WV7CN5 (Amm2)
functional: SevenNet-l3i5 (machine-learned potential)
atomic volume: 10.0 Å³ per atom

Co8TiNb2Ta (P3m1), +0.5% axial strain in the [0001] direction
functional: PET-OMat-S (machine-learned potential)
atomic volume: 12.6 Å³ per atom